Simulation summary

Task: estimate the PBEsol result for Hg<sub>2</sub>AgAlTe<sub>4</sub> in I-42m.
Answer: K<sub>0</sub> 46 GPa

Q: What does PET-OMat-S (machine-learned potential) give for Zr<sub>4</sub>CN<sub>3</sub> in P-3m1?
A: The K<sub>0</sub> is 227 GPa.

Q: What does EAM (force field) give for Zr4PtCu in I422?
A: The K<sub>0</sub> is 120 GPa.

Q: What does HSE06 give for VMo3Ru4 in P-6m2 (remark: doubtful)?
A: The K<sub>0</sub> is 297 GPa.

Q: What does PBEsol give for Fe2Se3 in R-3c?
A: The K<sub>0</sub> is 134 GPa.

Task: estimate the PBEsol result for HfMnPt<sub>2</sub> in I4/mmm.
Answer: K<sub>0</sub> 201 GPa

Q: What does PET-MAD-S 1.6+D3(BJ) (machine-learned potential) give for Ca2V2O7 in C2/m?
A: The K<sub>0</sub> is 78 GPa.

Q: What does PBEsol give for Ir<sub>2</sub>ZnSi in P4/mmm?
A: The K<sub>0</sub> is 239 GPa.

Task: estimate the PBEsol result for Ca2PtAuN in P4/mmm.
Answer: K<sub>0</sub> 87 GPa

Q: What does PET-OMat-S (machine-learned potential) give for BaSr2CdTe4 in Cmmm?
A: The K<sub>0</sub> is 33 GPa.

Q: What does PET-MAD-S 1.6 (machine-learned potential) give for Cs<sub>2</sub>K<sub>2</sub>BeBi<sub>2</sub> in R-3m?
A: The K<sub>0</sub> is 11 GPa.

Task: estimate the PBEsol result for RhGe<sub>2</sub> in Fm-3m.
Answer: K<sub>0</sub> 140 GPa

Q: What does SevenNet-l3i5+D3(BJ) (machine-learned potential) give for CdBe<sub>3</sub>S<sub>3</sub>Se in Pmm2?
A: The K<sub>0</sub> is 81 GPa.

Task: estimate the PET-OMAD-S+D3(BJ) (machine-learned potential) result for ordered Sn<sub>0.5</sub>SiGe<sub>1.5</sub>N<sub>4</sub> in Pm.
Answer: K<sub>0</sub> 154 GPa

Q: What does SevenNet-0 (machine-learned potential) give for Cu<sub>2</sub>HgO<sub>3</sub> in R-3m?
A: The K<sub>0</sub> is 144 GPa.

Task: estimate the PBEsol result for InPS<sub>2</sub>Se<sub>2</sub> in C2.
Answer: K<sub>0</sub> 20 GPa

Task: estimate the PBEsol result for CaGaP in P4/nmm.
Answer: K<sub>0</sub> 46 GPa

Q: What does PET-MAD-S 1.6 (machine-learned potential) give for ordered CsRbAuAs<sub>0.5</sub>P<sub>0.5</sub> in Pm?
A: The K<sub>0</sub> is 20 GPa.

Task: estimate the PBEsol result for beta-Sn3N4 in P63/m.
Answer: K<sub>0</sub> 114 GPa
Experiment gives Sn3N4 (γ, spinel, Fd-3m) a bulk modulus of 149 GPa (equation of state).

Q: What does HSE12s give for NaHgSbTe<sub>4</sub> in I-4?
A: The K<sub>0</sub> is 12 GPa.

Q: What does PET-MAD-S 1.6 (machine-learned potential) give for RhZn<sub>2</sub>Ga in P4/mmm?
A: The K<sub>0</sub> is 129 GPa.

Q: What does PBEsol give for LaZnAs in P63/mmc?
A: The K<sub>0</sub> is 79 GPa.

Q: What does HSE06+D3(BJ) give for Al2Cl2IBr3 in P1?
A: The K<sub>0</sub> is 21 GPa.

Task: estimate the rVV10 result for AgBS<sub>2</sub> in C2/c.
Answer: K<sub>0</sub> 35 GPa

Q: What does PBEsol give for HfTaCd in P4/nmm?
A: The K<sub>0</sub> is 113 GPa.

Q: What does PBEsol give for ordered Al<sub>0.75</sub>Ga<sub>0.25</sub>Te in Pm-3m?
A: The K<sub>0</sub> is 61 GPa.

Task: estimate the PET-OMAD-S (machine-learned potential) result for CdPbP2 in I-42d.
Answer: K<sub>0</sub> 55 GPa

Q: What does PBEsol give for LaYPdCu in Amm2?
A: The K<sub>0</sub> is 72 GPa.

Q: What does PBEsol give for K<sub>2</sub>Li<sub>2</sub>SnTe<sub>4</sub> in C222?
A: The K<sub>0</sub> is 12 GPa.

Q: What does PET-OMat-S (machine-learned potential) give for La<sub>3</sub>Fe<sub>2</sub>Au<sub>2</sub> in C2/m?
A: The K<sub>0</sub> is 66 GPa.

Task: estimate the HSE12s result for MgCdRh2N2 in P4/mmm.
Answer: K<sub>0</sub> 151 GPa

Task: estimate the rigid-ion Morse (force field) result for SrCaSn<sub>3</sub>O<sub>8</sub> in Cm.
Answer: K<sub>0</sub> 104 GPa